Crystal, Symmetry, Method, Result
KVBr4, "P-1, no. 2", HSE06, maximum magnitude of the atomic-sphere moment μ(V) 1.86 μB
SrCu3O4, "P4/mmm, no. 123", HSE06, maximum magnitude of the atomic-sphere moment μ(Cu) 0.72 μB